Task: estimate the HSE06 on r2SCAN geometries result for an O atom (bonded to 2 In and 1 Zn at 1.85 to 2.13 Å) in amorphous In-Ga-Zn-O (In:Ga:Zn = 1:1:2) (non-defective cell, melt-quench realization 2) (remark: such values missed their lab check; a learned potential made the glass).
Answer: quadrupole coupling C_Q of ¹⁷O 6.15 MHz

Q: What does LAK on r2SCAN geometries give for an O atom (bonded to 2 Ga and 2 Zn; 2.91 Å from the defect) at an O vacancy holding one H (charge +1; as H on metal; the missing O was bonded to 2 In and 2 Zn; nearest metals Zn at 1.8 Å, Zn at 2.0 Å, In at 2.3 Å, In at 2.6 Å and Ga at 3.4 Å) in amorphous In-Ga-Zn-O (In:Ga:Zn = 2:1:1) (remark: such values missed their lab check; a learned potential made the glass)?
A: The quadrupole coupling C_Q of ¹⁷O is 1.65 MHz.

Q: What does LAK on r2SCAN geometries give for an O atom (bonded to 3 In at 2.05 to 2.15 Å) in low-density amorphous InGaZnO₄ (4.75 g/cm³) (non-defective cell, melt-quench realization 6) (remark: such values missed their lab check; a learned potential made the glass)?
A: The quadrupole coupling C_Q of ¹⁷O is 4.81 MHz.

Q: What does r²SCAN give for an O atom (bonded to 1 In and 3 Zn; 2.96 Å from the defect) at an O vacancy holding one H (charge -1; as H on metal; the missing O was bonded to 2 In and 1 Zn; nearest metals In at 1.6 Å, In at 2.1 Å, In at 2.2 Å, Zn at 2.6 Å and Zn at 3.1 Å) in amorphous In-Ga-Zn-O (In:Ga:Zn = 3:1:1) (remark: such values missed their lab check; a learned potential made the glass; it may ionize in a larger cell; metals trap two of the electrons, and in HSE06 such forms are almost never as stable as charge +1)?
A: The quadrupole coupling C_Q of ¹⁷O is -3.44 MHz and the field-gradient asymmetry η is 0.28.

Q: What does LAK on r2SCAN geometries give for an O atom (bonded to 1 In and 3 Zn at 1.93 to 2.12 Å) in amorphous In-Ga-Zn oxide (In:Ga:Zn = 1:3:6) (defect-free, quenched sample 3) (remark: such values missed their lab check; a learned potential made the glass)?
A: The quadrupole coupling C_Q of ¹⁷O is 1.68 MHz.

Q: What does LAK on r2SCAN geometries give for an O atom (bonded to 2 In and 2 Zn; 3.14 Å from the defect) at interstitial H (charge +1; as a hydroxyl; nearest metals Ga at 2.4 Å, In at 2.4 Å, In at 2.7 Å, Zn at 2.8 Å and Zn at 3.0 Å) in amorphous In-Ga-Zn oxide (In:Ga:Zn = 2:1:2) (remark: such values missed their lab check; a learned potential made the glass)?
A: The quadrupole coupling C_Q of ¹⁷O is 3.39 MHz.

Task: estimate the r²SCAN result for an O atom (bonded to 1 In and 3 Zn; 3.80 Å from the defect) at an O vacancy (charge +2; the missing O was bonded to 3 In and 1 Zn; nearest metals In at 2.0 Å, In at 2.2 Å, In at 2.6 Å, Zn at 2.8 Å and Zn at 2.9 Å) in a-In-Zn-O (cation ratio In:Zn = 1:3) (remark: such values missed their lab check; a learned potential made the glass; includes a lasting rearrangement of the glass).
Answer: quadrupole coupling C_Q of ¹⁷O 2.27 MHz and field-gradient asymmetry η 0.17

Task: estimate the LAK on r2SCAN geometries result for an O atom (bonded to 4 In; 3.35 Å from the defect) at interstitial H (charge +1; as a hydroxyl; nearest metals In at 2.6 Å, In at 2.6 Å, In at 2.6 Å, In at 3.1 Å and In at 3.5 Å) in amorphous form of In₂O₃ (remark: such values missed their lab check; a learned potential made the glass).
Answer: quadrupole coupling C_Q of ¹⁷O 2.00 MHz

Task: estimate the HSE06 on r2SCAN geometries result for an O atom (bonded to 2 Ga and 2 Zn; to 2 Ga and 1 Zn without the defect; 2.60 Å from the defect) at interstitial H (charge -1; as H on metal; nearest metals Zn at 1.6 Å, Zn at 1.9 Å, Ga at 2.2 Å, Ga at 3.0 Å and Ga at 3.1 Å) in a-Ga-Zn-O (cation ratio Ga:Zn = 1:1) (remark: such values missed their lab check; a learned potential made the glass; usually not the lowest form at this charge).
Answer: quadrupole coupling C_Q of ¹⁷O 3.01 MHz

Q: What does r2SCAN with semicore states give for an O atom (bonded to 2 In, 1 Ga and 1 Zn at 2.02 to 2.18 Å) in amorphous In-Ga-Zn oxide (In:Ga:Zn = 3:2:1) (defect-free, quenched sample 2) (remark: such values missed their lab check; a learned potential made the glass)?
A: The quadrupole coupling C_Q of ¹⁷O is -2.96 MHz.

Task: estimate the r²SCAN result for an O atom (bonded to 1 In and 2 Ga at 1.84 to 2.10 Å) in a-In-Ga-O (cation ratio In:Ga = 1:2) (non-defective cell, melt-quench realization 1) (remark: such values missed their lab check; a learned potential made the glass).
Answer: quadrupole coupling C_Q of ¹⁷O 4.34 MHz and field-gradient asymmetry η 0.84

Q: What does r²SCAN give for an O atom (bonded to 1 In and 4 Zn; 3.81 Å from the defect) at an O vacancy holding two H (charge +2; as one H on metal and a hydroxyl; the missing O was bonded to 3 In; nearest metals In at 2.1 Å, In at 2.2 Å, In at 2.9 Å, Zn at 3.5 Å and In at 3.6 Å) in a-In-Zn-O (cation ratio In:Zn = 1:5) (remark: such values missed their lab check; a learned potential made the glass)?
A: The quadrupole coupling C_Q of ¹⁷O is -2.18 MHz and the field-gradient asymmetry η is 0.60.

Q: What does r²SCAN give for an O atom (bonded to 2 Ga and 1 Zn; 2.97 Å from the defect) at interstitial H (charge -1; as H on metal; nearest metals Zn at 1.7 Å, Zn at 2.1 Å, Ga at 2.5 Å, In at 3.2 Å and Zn at 3.4 Å) in amorphous In-Ga-Zn-O (In:Ga:Zn = 1:3:2) (remark: such values missed their lab check; a learned potential made the glass; usually not the lowest form at this charge)?
A: The quadrupole coupling C_Q of ¹⁷O is 4.42 MHz and the field-gradient asymmetry η is 0.31.

Task: estimate the r²SCAN result for an O atom (bonded to 3 Ga; 2.88 Å from the defect) at an O vacancy holding one H (charge +1; as H on metal; the missing O was bonded to 1 In and 2 Ga; nearest metals Ga at 1.8 Å, In at 2.2 Å, Ga at 2.3 Å, Ga at 3.4 Å and Ga at 3.7 Å) in a-In-Ga-O (cation ratio In:Ga = 1:5) (remark: such values missed their lab check; a learned potential made the glass).
Answer: quadrupole coupling C_Q of ¹⁷O 5.00 MHz and field-gradient asymmetry η 0.54

Task: estimate the r²SCAN result for an O atom (bonded to 1 In and 3 Zn; 2.83 Å from the defect) at an O vacancy (charge 0; the missing O was bonded to 1 In, 1 Ga and 1 Zn; nearest metals Ga at 1.5 Å, In at 1.7 Å, Zn at 2.3 Å, In at 3.2 Å and Zn at 3.4 Å) in amorphous In-Ga-Zn-O (In:Ga:Zn = 4:2:3) (remark: such values missed their lab check; a learned potential made the glass).
Answer: quadrupole coupling C_Q of ¹⁷O -1.69 MHz and field-gradient asymmetry η 0.65

Task: estimate the LAK on r2SCAN geometries result for an O atom (bonded to 2 Ga and 1 Zn; 3.79 Å from the defect) at interstitial H (charge +1; as a hydroxyl; nearest metals Ga at 2.4 Å, Ga at 2.5 Å, Zn at 2.8 Å, Zn at 2.9 Å and Zn at 3.3 Å) in amorphous Ga-Zn oxide (Ga:Zn = 2:1) (remark: such values missed their lab check; a learned potential made the glass; includes a lasting rearrangement of the glass; the sign means little, as η is near 1).
Answer: quadrupole coupling C_Q of ¹⁷O 4.43 MHz

Task: estimate the HSE06 on r2SCAN geometries result for an O atom (bonded to 2 In and 2 Zn; 3.08 Å from the defect) at interstitial H (charge -1; as a hydroxyl; nearest metals In at 2.6 Å, In at 2.6 Å, Zn at 2.7 Å, In at 2.7 Å and In at 2.9 Å) in a-In-Zn-O (cation ratio In:Zn = 1:1) (remark: such values missed their lab check; a learned potential made the glass; it may ionize in a larger cell; metals trap two of the electrons, and in HSE06 such forms are almost never as stable as charge +1).
Answer: quadrupole coupling C_Q of ¹⁷O 4.30 MHz

Q: What does r2SCAN with semicore states give for an O atom (bonded to 3 In and 1 Zn at 2.01 to 2.26 Å) in amorphous In-Ga-Zn-O (In:Ga:Zn = 10:1:1) (non-defective cell, melt-quench realization 4) (remark: such values missed their lab check; a learned potential made the glass)?
A: The quadrupole coupling C_Q of ¹⁷O is -2.69 MHz.

Q: What does r²SCAN give for an O atom (bonded to 1 In and 3 Zn; 3.06 Å from the defect) at an O vacancy holding one H (charge -1; as H on metal; the missing O was bonded to 4 Zn; nearest metals Zn at 1.5 Å, Zn at 1.7 Å, In at 2.1 Å, Zn at 2.7 Å and Zn at 3.3 Å) in amorphous In-Ga-Zn oxide (In:Ga:Zn = 1:1:4) (remark: such values missed their lab check; a learned potential made the glass; it may ionize in a larger cell; metals trap two of the electrons, and in HSE06 such forms are almost never as stable as charge +1)?
A: The quadrupole coupling C_Q of ¹⁷O is 2.88 MHz and the field-gradient asymmetry η is 0.45.

Q: What does r²SCAN give for an O atom (bonded to 1 In and 2 Ga; 2.99 Å from the defect) at an O vacancy (charge 0; the missing O was bonded to 3 In and 1 Ga; nearest metals In at 1.3 Å, Ga at 2.0 Å, In at 2.4 Å, In at 2.5 Å and Zn at 3.1 Å) in amorphous In-Ga-Zn oxide (In:Ga:Zn = 1:2:1) (remark: such values missed their lab check; a learned potential made the glass)?
A: The quadrupole coupling C_Q of ¹⁷O is 5.56 MHz and the field-gradient asymmetry η is 0.17.

Q: What does r²SCAN give for an O atom (bonded to 4 In; 3.94 Å from the defect) at an O vacancy holding one H (charge +1; as H on metal; the missing O was bonded to 2 In and 2 Zn; nearest metals In at 2.1 Å, Zn at 2.2 Å, Zn at 2.6 Å, In at 2.6 Å and Zn at 3.3 Å) in a-In-Zn-O (cation ratio In:Zn = 2:1) (remark: such values missed their lab check; a learned potential made the glass)?
A: The quadrupole coupling C_Q of ¹⁷O is 3.30 MHz and the field-gradient asymmetry η is 0.27.

Q: What does HSE06 on r2SCAN geometries give for an O atom (bonded to 2 In and 1 Ga; 3.32 Å from the defect) at an O vacancy (charge +2; the missing O was bonded to 4 In; nearest metals In at 2.1 Å, In at 2.2 Å, In at 2.5 Å, In at 2.7 Å and Ga at 3.7 Å) in a-In-Ga-O (cation ratio In:Ga = 1:1) (remark: such values missed their lab check; a learned potential made the glass)?
A: The quadrupole coupling C_Q of ¹⁷O is 4.82 MHz.

Q: What does r²SCAN give for an O atom (bonded to 2 In and 2 Zn; 3.49 Å from the defect) at interstitial H (charge +1; as a hydroxyl; nearest metals Zn at 2.2 Å, Zn at 2.3 Å, Zn at 2.4 Å, In at 2.8 Å and In at 2.9 Å) in amorphous In-Ga-Zn oxide (In:Ga:Zn = 5:1:6) (remark: such values missed their lab check; a learned potential made the glass)?
A: The quadrupole coupling C_Q of ¹⁷O is -2.57 MHz and the field-gradient asymmetry η is 0.30.

Task: estimate the LAK on r2SCAN geometries result for an O atom (bonded to 1 In and 3 Zn; 3.95 Å from the defect) at an O vacancy (charge +2; the missing O was bonded to 2 In and 1 Ga; nearest metals In at 2.3 Å, In at 2.4 Å, Ga at 2.6 Å, Zn at 3.4 Å and Ga at 3.5 Å) in amorphous In-Ga-Zn oxide (In:Ga:Zn = 3:1:2) (remark: such values missed their lab check; a learned potential made the glass; the sign means little, as η is near 1).
Answer: quadrupole coupling C_Q of ¹⁷O 2.63 MHz

Task: estimate the HSE06 on r2SCAN geometries result for an O atom (bonded to 2 In, 1 Ga and 1 Zn at 1.86 to 2.47 Å) in amorphous In-Ga-Zn-O (In:Ga:Zn = 4:1:1) (non-defective cell, melt-quench realization 3) (remark: such values missed their lab check; a learned potential made the glass).
Answer: quadrupole coupling C_Q of ¹⁷O 2.42 MHz

Task: estimate the LAK on r2SCAN geometries result for an O atom (bonded to 2 In and 1 Ga; 3.30 Å from the defect) at an O vacancy (charge +2; the missing O was bonded to 2 In and 1 Ga; nearest metals In at 2.5 Å, In at 2.6 Å, Ga at 2.9 Å, Ga at 3.1 Å and In at 3.5 Å) in a-In-Ga-O (cation ratio In:Ga = 3:1) (remark: such values missed their lab check; a learned potential made the glass).
Answer: quadrupole coupling C_Q of ¹⁷O 3.14 MHz